DFT-r2SCAN run on Al2NP [Pmc21] (remark: without LO-TO splitting) finished: highest optical phonon frequency at Γ = 673 cm^-1
MS0 run on Pt2Rh [P-3m1, No. 164] finished: cell volume per atom = 14 Å³/atom
HSE06+D3(BJ) run on SbN9 [R-3], at 4 GPa (remark: without LO-TO splitting) finished: highest optical phonon frequency at Γ = 2300 cm^-1
DFT (LDA) run on CsRb2NbSe3Te [Cm], +2% uniaxial strain along [010] finished: strain energy per atom = 0.753 meV per atom, σ_uniaxial (tensile > 0) = 0.336 GPa